Task: estimate the rev-vdW-DF2 result for an ordered monolayer of the carboxylic acid C9H18O2 (R-COOH → RCOO* + ½ H2, R = octyl) on bare Cu(111) (4.55 molecules per nm², 1 per cell) (remark: not checked against measurements).
Answer: average reaction energy per adsorbate (uncoated surface and gas as reference, negative = favourable) -1.22 eV, grafting energy per unit area from the vapour onto the ungrafted surface (negative = favourable) -5.6 eV/nm² and work function of the bare surface 5.07 eV

Task: estimate the r2SCAN+rVV10 on rev-vdW-DF2 geometries result for an ordered monolayer of the phosphonic acid C10H6F17O3P (R-PO(OH)2 → RPO3* + H2, R = 1H,1H,2H,2H-perfluorodecyl) on clean TiN(100) (3.2 × 10¹⁴ molecules/cm², 2 per cell) (remark: not checked against measurements).
Answer: average reaction energy per adsorbate (uncoated surface and gas as reference, negative = favourable) -4.27 eV and work function of the bare surface 2.79 eV